Computed values

r2SCAN-D4//ωB97X-D3(BJ) run on gaseous MoBr(CO)3⁺, triplet, cation of: bromotricarbonylmolybdenum finished: electronic energy of the quintet relative to the triplet = 0.61 eV
RPBE ΔSCF on r2SCAN+rVV10 geometries run on clean NiAl(110), F atom (bonded to Al of the surface) of reacted CF (split into C (on Al and Ni) and F (on Al)), adsorbed at an areal density of 1.08/nm² (remark: not checked against measurements; other products may be lower) finished: BE(F 1s) + Φ(adsorbate-free surface) − BE(F 1s, F bonded to H in HF gas) = -6.31 eV
optB88-vdW//rev-vdW-DF2 run on dissociation of adsorbed SiF2N(CH3)2 into adsorbed SiFN(CH3)2 and adsorbed F on the Ru/Si-terminated (110) surface of CsCl-type RuSi (remark: not checked against measurements) finished: reaction energy relative to isolated adsorbed species, without coadsorbate interactions = 0.66 eV
HSE06 on r2SCAN geometries run on amorphous Ga2O3, Ga atom (neighbours O at 1.85, 1.92, 1.93, 1.95 and 1.97 Å; nearest metal Ga at 2.84 Å; 5.08 Å from the defect) at an O vacancy (charge +1; the missing O was bonded to 4 Ga; nearest metals Ga at 1.8 Å, Ga at 2.2 Å, Ga at 2.2 Å, Ga at 2.3 Å and Ga at 3.4 Å) (remark: not checked against measurements; a learned potential made the glass; this method's Ga and In couplings were 30 to 70% too small in two measured radicals; the isotropic part lacks core polarization; this form is never the stable one in HSE06) finished: isotropic hyperfine coupling a_iso of gallium-69 = 57.2 MHz, smallest-magnitude principal component of the ⁶⁹Ga HFC tensor = 54.7 MHz, gallium-69 principal hyperfine parameter A of intermediate magnitude = 54.9 MHz, ⁶⁹Ga hyperfine principal value (largest in magnitude) = 62.0 MHz
ωB97M-V//ωB97X-D3(BJ) run on gas-phase dissociation SnMe3(OMe)⁻ → SnMe2(OMe)⁻ + CH3 (remark: not checked against measurements; the ion is at best metastable) finished: ΔE of dissociation at 0 K = 0.64 eV
CCSD(T)//ωB97X-D3(BJ) run on electron-impact dissociative attachment of BHBr2 gas forming BHBr and Br⁻ (remark: not checked against measurements) finished: thermochemical threshold Eth(0 K) = 1.09 eV
a collision-limit estimate on PBE0-D3(BJ) run on the gas-phase reaction [NbCl5]2 → 2 NbCl5 (remark: not checked against measurements; at the collision or kT/h limit) finished: upper-bound log10 k(p→∞) at 200 °C, with k in s⁻¹ = 13.0, upper-bound log10 k(p→∞) at 300 °C, with k in s⁻¹ = 13.1
HSE06 run on Si2N2O (Cmc21), P_{Si} defect, lowest-energy configuration for each charge state (remark: not checked against measurements) finished: defect relaxation volume in charge state -1 at EF = E_VBM = 6.5 Å^3, relaxation volume at charge -1, Fermi level at the bottom of the conduction band = -2.8 Å^3, linear strain dependence of the formation energy under in-plane biaxial tension on (001), defect charge -1, Fermi level pinned at the valence band edge = -138 meV/%, strain derivative of the defect formation energy under uniaxial tension along [100], charge state -1, Fermi level at the VBM = -21 meV/%
TASK run on an N dangling bond (backed by two Si) near the interface of Si3N4 on Si(001), 0.1 Å into the Si from interface 2 (remark: one site in one model; one charge is only metastable; the same calculation in HSE06 failed its lab check) finished: E(0/-1) − EV, with EV of Si = -0.05 eV
scalar-relativistic LDA run on isolated Mn⁰–Au⁰ atom pair, lowest state found, referenced to the free atoms (remark: not checked against measurements) finished: two-body interaction energy at 2.2 Å separation = -2.823 eV
HSE06 run on monoclinic HfO2 (P21/c), Hg_{Hf} defect, total magnetic moment 1 μB for q = -1 and 0 μB for q = -2 (remark: such energies were too low in their lab check) finished: vertical emission energy for radiative capture of an electron by the defect in charge state -1 = 3.32 eV, Franck-Condon photoionization energy for electron release from charge -2 = 5.09 eV
r2SCAN + T-matrix and Boltzmann transport run on zinc-blende BN, F_{N} defect, defects of charge +2, ignoring scattering from mobile carriers (remark: this method missed its lab check on dopants that give free carriers; the defect's scattering is probably a little low) finished: concentration of defects at which the phonon thermal conductivity at 300 K falls by 10% = 7.5e+18 cm⁻³, concentration of defects at which the phonon thermal conductivity at 300 K falls by 50% = 1.1e+20 cm⁻³
transition-state theory on r2SCAN+rVV10 run on non-crystalline SiO2 with an areal fluorine density of 4.1 atoms nm⁻², Mo(CO)6 adsorbed, 1.45 nm² supercell (remark: not checked against measurements; one patch of a glass that a learned potential made; the slab has a lower form) finished: molecular desorption activation energy from the local Arrhenius slope at 250 °C = 0.54 eV, log10 of the attempt frequency for molecular desorption in s⁻¹ at 250 °C = 17.2, decadic logarithm of the molecular desorption rate constant in s⁻¹ at 150 °C = 10.7, decadic logarithm of the molecular desorption rate constant in s⁻¹ at 250 °C = 11.9, decadic logarithm of the molecular desorption rate constant in s⁻¹ at 350 °C = 12.8
ωB97M-V//ωB97X-D3(BJ) run on gaseous GaMe(vinyl), name: methyl(vinyl)gallium (remark: not checked against measurements) finished: IP_vert = 7.08 eV, ionization energy (adiabatic) = 5.94 eV, EA_vert = 0.62 eV, EA_ad = 1.15 eV, anion vertical detachment energy = 1.47 eV
r2SCAN on r2SCAN+rVV10 geometries run on clean RuAl(110), surface Al atom (bonded to 6 Ru and 4 Al, and to Hf of the adsorbate; 0.1 Å above the adsorbate-free surface's top heavy atom) beside intact adsorbed HfCp(NMe2)3, adsorbed at an areal density of 1.00/nm² (remark: partly dissociated, with a bond stretched by over 18%; at best metastable, as a reacted form is lower) finished: initial-state Bader charge of Al (no core hole) = 1.80 e, q_Bader(Al) with the core hole (hole charge included) = 0.34 e
harmonic transition-state theory on optB88-vdW//rev-vdW-DF2 run on dissociation of adsorbed CH3CH(CH3)NH2 into adsorbed CH3C(CH3)NH2 and H on Rh(111) (remark: the same calculation in rev-vdW-DF2 missed its lab check on barriers) finished: log10 k_fwd (s⁻¹) at 200 °C = 4.6, log10 k_fwd (s⁻¹) at 300 °C = 6.0, log10 k_fwd (s⁻¹) at 400 °C = 7.0, log10 of the reverse rate constant in s⁻¹ at 300 °C, per site at unit coverages = 5.3, log10 of the reactive uptake coefficient per gas-surface collision at T = 300 °C = 0.0
r2SCAN + a wind-force scattering model run on Pd2Si (P-62m), exchange of a host Pd atom with a neighboring Pd vacancy, initial site 3f (Pd), final site 3g (Pd), separation 2.85 Å, jump vector (0.26, 0.39, 0.5) in units of the lattice vectors (remark: this method missed its lab check; the crystal distorts easily, so it may depend on the cell; may depend on the cell's size; another atom leaves its site on the way; its sign is often wrong in transition metals) finished: electron-wind coefficient K = Z*_wind ρ for current along the jump (negative for a push along the electron flow) = -71 μΩ cm, electromigration wind coefficient K, ρ × Z*_wind, with j ∥ c (negative = force in the direction of electron flow) = 81 μΩ cm, K (Z_wind × ρ, electron wind), j ⊥ c, negative in the direction of electron flow = -164 μΩ cm
PBEsol run on Li3Au (Fm-3m), r2SCAN structure (remark: the lattice has imaginary phonons at 295 K in one or more functionals) finished: Fermi velocity averaged over the Fermi surface = 8.71 ×10⁵ m/s
HSE06 run on interstitial H near the interface of nitrided SiO2 on the polar faces of 4H-SiC, 1.2 Å into the amorphous SiO2 from interface 2, the C face, (000-1), of 4H-SiC against nitrided SiO2, bonded to 1 N at charge +1, bonded to 1 C at charge -1 (remark: one site in one model; the H stays a proton, with its electrons on the stack's own atoms; this method missed its lab check) finished: C-13 Fermi contact hyperfine constant A_iso of the most spin-polarized atom, charge state 0 = 118.6 MHz
PBEsol on HSE06 geometries run on zircon-type ZrSiO4, Va_{O} defect, charge -1, spin 1/2, about Cs symmetry, nucleus: O with 1 Si at 1.61 Å and 2 Zr at 2.20 to 2.21 Å, 2.21 Å from the atom with the most spin, mean of 2 alike finished: isotropic hyperfine interaction with the oxygen-17 nucleus = 4.72 MHz, anisotropic ¹⁷O hyperfine coupling constant b (A∥ = a + 2b) = -1.27 MHz, N↑ − N↓ in the atom's Voronoi cell = 0.032 electrons
ωB97X-D3(BJ) run on gaseous WF5(NEt2)⁺, doublet, cation of: (diethylamido)pentafluorotungsten (remark: the ion is at best metastable) finished: zero point energy (ZPE) = 4.152 eV
rev-vdW-DF2 run on clean TiN(100) surface, ordered monolayer of the carboxylic acid C5H10O2 (R-COOH → RCOO* + ½ H2, R = butyl), 3.74 molecules/nm², 1 per cell (remark: this kind of calculation missed its lab check; such tilts were far too large) finished: tail tilt angle θ from the surface normal = 57 °
LAK on r2SCAN geometries run on Br-doped β-Ga2O3 (C2/m, 5.56% of O sites substituted, 3.2×10²¹ cm⁻³), periodic array of neutral dopants, site beside 3 Ga (1 of them tetrahedral), at the undoped r2SCAN lattice, no spin-orbit coupling (remark: not checked against measurements; forms that distort the whole host were lower) finished: doping-induced valence band edge shift (aligned at the host cores) = 0.231 eV, VBM spectral weight = 65 %, Br contribution to the valence band maximum = 21 %, CBM energy of the doped crystal relative to the pristine CBM, after alignment at the host cores = -0.001 eV, fraction of spectral weight preserved at the conduction band edge = 91 %, Br character at the bottom of the conduction band = 1.8 %
harmonic transition-state theory on r2SCAN+rVV10//rev-vdW-DF2 run on Al(CH3)2Cl* + TaCl5* → Al(CH3)2Cl2* + TaCl4* on Al3Ta(110) (Al termination) (remark: the same calculation in rev-vdW-DF2 missed its lab check on barriers; the program warned about an electronic state; further bonds break past the saddle) finished: log10 of the reverse rate constant in s⁻¹ at 300 °C, per site at unit coverages = 0.4
HSE06 run on β-SiC, Be_{Si} defect, charge state -2 finished: beryllium–carbon distance for the 4 closest carbon neighbors = 1.89 angstrom, spring constant along the Be–C axis for each of the 4 nearest C atoms = 2.8 eV/Å²
LAK run on α-Ti3AlC2 (remark: not checked against measurements) finished: a-axis ρ₀λ figure of merit in the constant-mean-free-path approximation = 15.0 ×10⁻¹⁶ Ω m², ρ₀λ product along c (constant mean free path approximation) = 67.2 ×10⁻¹⁶ Ω m², ρλ averaged over directions at constant λ = 20.2 ×10⁻¹⁶ Ω m²
r2SCAN with HSE06 band edges run on ZnInGaO4 (R3m), W on Zn's site (remark: an unsure finite-size correction) finished: E_ZPL (hole capture, initial charge +3) = 2.09 eV, E_rel (h⁺ capture at q = +3) = 1.06 eV, mean energy of the phonons coupled to hole capture by a centre of charge +3 = 73 meV, HR factor S, lower limit (h⁺ capture, charge state +3) = 14.5, ΔEb (classical, nonradiative hole capture, q = +3) = 0.25 eV, emission linewidth at 300 K for hole capture by the +3 charge state = 0.70 eV
B2GP-PLYP-D3(BJ)//ωB97X-D3(BJ) run on gas-phase dissociative electron attachment e⁻ + SnMe2(OH)2 → SnMe(OH)2 + CH3⁻ (remark: not checked against measurements) finished: thermochemical threshold Eth(0 K) = 2.88 eV
r²SCAN run on diamond cubic Si (Fd-3m), nearest-neighbor B_{Si}–Si_{i} pair, lowest-energy configuration for each charge state finished: minimum principal component of the elastic dipole tensor, charge state +1, Fermi level at the valence band maximum (positive for expansion) = -3.8 eV, middle eigenvalue of the elastic dipole tensor, charge state +1, EF at the valence band maximum (positive for lattice expansion) = -1.4 eV, largest eigenvalue of the defect force-dipole tensor at charge +1, with the Fermi level at the valence band edge (positive when the defect expands the lattice) = -1.4 eV
r2SCAN+rVV10 run on germanium (100)-(2×1) surface passivated with one OH and one H per dimer, OH groups in a line on one side of the dimer row, reaction O-H* + Hf(NEtMe)4 → O-Hf(NEtMe)3* + HNEtMe (first ligand exchange), 1.28 nm² surface cell finished: zero-point vibrational energy (ZPVE) correction to the reaction energy between separated reactants and separated products = 0.06 eV
scalar-relativistic r2SCAN run on an isolated pair of neutral Mn and Ru atoms, lowest electronic state found, classical scattering by the repulsive part of the potential, Mn striking Ru at rest, by laboratory energy (remark: not checked against measurements) finished: nuclear stopping power per unit atomic number density at 154 eV = 252 eV Å², nuclear stopping power per unit atomic number density at 463 eV = 496 eV Å², nuclear stopping power per unit atomic number density at 1544 eV = 955 eV Å², nuclear stopping power per unit atomic number density at 4631 eV = 1520 eV Å²
HISS run on zinc-blende SiGe, Ge_{i} defect, alloy with ordered site occupancy, spin-only moment 0 μ_B at charge state +2, 1 μ_B at charge state +1 (remark: one charge is never the lowest (negative U); this method missed its lab check) finished: (+1/+2) CTL above the VBM = 0.99 eV, (+1/+2) CTL below the CBM = 0.36 eV